WC predicts that the (11-20) facet of LiNbS$_3$ (lithium niobium sulfide) (R3c) (12.6-Å-thick slab) (remark: doubtful: it includes the strain energy of another functional's geometry) has an E$_{surf}$ of 0.39 J m⁻².
DFT-LDA gives the (100) facet of GeSiN$_2$O (P2$_1$) (19.2-Å-thick slab) (remark: doubtful: it includes the strain energy of another functional's geometry) an E$_{surf}$ of 1.84 J m⁻².
rigid-ion Morse (force field) predicts that the (110) surface of rock-salt MnO (Fm-3m) (7.9 Å film) (remark: not the ground state) has an E$_{surf}$ of 1.74 J m⁻².
DFT-LDA predicts that the (100) surface of In2GaAs3 (Imm2) (8.5 Å film) (remark: doubtful: it includes the strain energy of another functional's geometry) has an E$_{surf}$ of 0.65 J m⁻².
r2SCAN+D3(BJ) predicts that the (110) facet of tiemannite (HgSe) (10.9-Å-thick slab) (remark: doubtful: it includes the strain energy of another functional's geometry) has an E$_{surf}$ of 0.31 J m⁻².
DFT-LDA predicts that the (100) facet of TaP$_2$ (tantalum phosphide) (C2/m) (7.7-Å-thick slab) (remark: doubtful: it includes the strain energy of another functional's geometry) has an E$_{surf}$ of 2.84 J m⁻².
PET-OMat-S (machine-learned potential) predicts that the (100) facet of orthorhombic MgSiN$_2$ (13.2-Å-thick slab) has an E$_{surf}$ of 1.87 J m⁻².
GGA-PBE predicts that the (11-20) facet of La$_2$ZnP$_2$Te (P-6m2) (6.9-Å-thick slab) has an E$_{surf}$ of 0.62 J m⁻².
WC gives the (110) surface of zinc-blende AlAs (F-43m) (8.0 Å film) (remark: doubtful: it includes the strain energy of another functional's geometry) an E$_{surf}$ of 0.80 J m⁻².
r2SCAN+rVV10 gives the (100) facet of W$_2$Ga$_5$ intermetallic (P4/mbm) (9.1-Å-thick slab) (remark: doubtful: it includes the strain energy of another functional's geometry) an E$_{surf}$ of 1.86 J m⁻².
PBE+D3 gives the (100) facet of cristobalite-type BAsO$_4$ (4.6-Å-thick slab) (remark: doubtful: it includes the strain energy of another functional's geometry) an E$_{surf}$ of 1.34 J m⁻².
GGA-PBEsol predicts that the (101) facet of CaCo$_2$As$_2$ (calcium cobalt arsenide) (I4/mmm) (11.0-Å-thick slab) has an E$_{surf}$ of 1.22 J m⁻².